Calculated properties

Within r²SCAN+rVV10, SrCaMnTe3 (strontium calcium manganese telluride) (Cmcm) (remark: has imaginary modes) is found to have a minimum phonon frequency (negative if imaginary) of -20 1/cm, a maximum phonon frequency of 227 1/cm and a highest Γ-point LO phonon wavenumber of 227 1/cm.

Within r²SCAN+U, MnIn(BF4)F2 (C2) (remark: has imaginary modes) is found to have a minimum phonon frequency (negative if imaginary) of -20 1/cm, a maximum phonon frequency of 1113 1/cm and a highest Γ-point LO phonon wavenumber of 1106 1/cm.

NaMn(SeO4)2 (C2/m) was studied in DFT (r2SCAN) (remark: has imaginary modes), where its minimum phonon frequency (negative if imaginary) equals -87 1/cm, its maximum phonon frequency equals 988 1/cm and its highest Γ-point LO phonon wavenumber equals 988 1/cm.

Ag5BiSe4 (silver bismuth selenide) (Immm) was studied in DFT (r2SCAN) (remark: has imaginary modes), where its minimum phonon frequency (negative if imaginary) equals -113 1/cm.

Within r²SCAN+rVV10, BN (P6_3/mmc) (remark: has imaginary modes) is found to have a minimum phonon frequency (negative if imaginary) of -48 1/cm, a maximum phonon frequency of 1618 1/cm and a highest Γ-point LO phonon wavenumber of 1618 1/cm. When BN (cubic, F-43m) is measured, the zone-centre LO phonon is 1304 cm⁻¹ (polycrystal, 300 K, Raman).

Within DFT (r2SCAN), Sr3Ti2O5F4 (I4/mmm) (remark: has imaginary modes) is found to have a minimum phonon frequency (negative if imaginary) of -165 1/cm, a maximum phonon frequency of 841 1/cm and a highest Γ-point LO phonon wavenumber of 824 1/cm.

AuInGeSe3 (Cmcm) was studied in DFT (r2SCAN) (remark: has imaginary modes), where its minimum phonon frequency (negative if imaginary) equals -52 1/cm, its maximum phonon frequency equals 230 1/cm and its highest Γ-point LO phonon wavenumber equals 230 1/cm.

Sr3Al2ZrO8 (strontium aluminum zirconium oxide) (P-3m1) was studied in DFT (r2SCAN) (remark: has imaginary modes), where its minimum phonon frequency (negative if imaginary) equals -115 1/cm, its maximum phonon frequency equals 994 1/cm and its highest Γ-point LO phonon wavenumber equals 993 1/cm.